{"compound": "ordered Hf0.75Ti0.25O2", "space_group": "Immm, No. 71", "method": "HSE06 hybrid DFT", "G_VRH [GPa]": 110.9, "VRH Young's modulus [GPa]": 286.3, "mixing energy relative to TiO2 and HfO2 in the P42/mnm structure [meV per atom]": 22.09, "ν_VRH": 0.291, "speed of sound (longitudinal, polycrystalline) [km s⁻¹]": 6.769, "polycrystalline transverse sound velocity [km s⁻¹]": 3.677}
{"compound": "Ag4Zn", "space_group": "C2/m", "system": "(110) surface, 10.2 Å film", "method": "HSEsol", "computed band gap [eV]": 0.00}
{"compound": "Co2PbF6", "space_group": "P-31m, No. 162", "system": "neutral interstitial oxygen (O_i), calculated in a cell of 27 atoms", "method": "BLYP", "remark": "doubtful", "computed maximum bandgap in the neighbourhood of the Fermi energy [eV]": 0.637}
{"compound": "GaIrSc(001) surface", "space_group": "Pnma, No. 62", "system": "7.5-Å-thick slab", "method": "PET-OMat-S (machine-learned potential)", "surface energy per unit area [J/m2]": 1.65}
{"compound": "Pd2ZrLa(110) surface", "space_group": "P4/mmm, No. 123", "system": "9.5-Å-thick slab", "method": "r²SCAN+rVV10", "remark": "doubtful", "N(E) within ~0.2 eV of EF [states/eV per atom]": 0.848}
{"compound": "GaZn2Ag(110) surface", "space_group": "P4/mmm, No. 123", "system": "7.2-Å-thick slab", "method": "r²SCAN+D4+SOC", "vacuum work function [eV]": 4.40}
{"compound": "ScTaGa", "space_group": "P4/nmm", "method": "BEEF-vdW", "remark": "doubtful: it includes the strain energy of another functional's geometry", "enthalpy of formation [eV atom⁻¹]": -0.35}
{"compound": "1T-PtSe2", "space_group": "P-3m1", "method": "r2SCAN meta-GGA", "N(E) within ~0.4 eV of EF [states/eV per atom]": 0.210}
{"compound": "SnHgCa", "system": "(10-10) slab, thickness ≈ 8 Å, Au substituted for the outermost Hg", "method": "HSE06 hybrid DFT", "N(E) within ~0.2 eV of EF [states/eV per atom]": 0.344}
{"compound": "ScSrAs", "space_group": "P4/nmm, No. 129", "method": "r2SCAN meta-GGA", "N(E) within ~0.4 eV of EF [states/eV per atom]": 0.798}
{"compound": "Co5RuTa2", "space_group": "Cmmm, No. 65", "method": "r²SCAN+rVV10", "enthalpy of formation [eV atom⁻¹]": -0.09}
{"compound": "GaCaI3(110) surface", "space_group": "C2/m, No. 12", "system": "6.5-Å-thick slab", "method": "DFT-LDA", "remark": "doubtful: it includes the strain energy of another functional's geometry", "surface energy per unit area [J/m2]": 0.23}